Calculated properties

Q: What does r2SCAN+rVV10 give for a shorted capacitor of polar (Pca21) Hf0.5Zr0.5O2 (001) between Ta-ended TaN(111) electrodes (8 cation planes thick, ordered alloy, rock-salt TaN strained to fit the film, abrupt single-domain model, polarization counted from cubic fluorite, with 1/2 O removed and 1/2 N added for each outermost cation at its top interface, polarized away from the top interface, at the interface that the polarization points away from) (remark: not checked against measurements; an electrode reconstructed)?
A: The interlayer spacing between the last cation layer of the film and the first electrode layer is 2.86 Å, the buckling of the interfacial electrode plane is 0.31 Å, the area-normalized Bader charge of the adjacent half-electrode is 5.27 e/nm², the ⟨q_Bader⟩ of the film's outermost N atoms is -1.70 e, the ⟨q_Bader⟩ of the film's outermost O atoms is -1.32 e and the maximum protrusion of film nitrogen beyond the film's outermost cations is 1.57 Å.

Q: What does r2SCAN+rVV10 give for a wurtzite ZnO(0001) slab between two NiAl(110) contacts held at equal potential (8 cation planes thick, CsCl-type NiAl strained to fit the film, abrupt single-domain model, at the interface that the polarization points away from) (remark: not checked against measurements)?
A: The interlayer spacing between the last cation layer of the film and the first electrode layer is 2.61 Å, the buckling of the interfacial electrode plane is 0.69 Å, the area-normalized Bader charge of the adjacent half-electrode is 5.98 e/nm², the ⟨q_Bader⟩ of the film's outermost O atoms is -1.39 e and the maximum protrusion of film oxygen beyond the film's outermost cations is 0.73 Å.